First-principles data

[r2SCAN] Zn3Ag2Y [P6/mmm], (11-21)-oriented surface: work function = 4.0 eV
[r2SCAN] EuAu2Hg [Cmcm], (010) surface: work function = 3.2 eV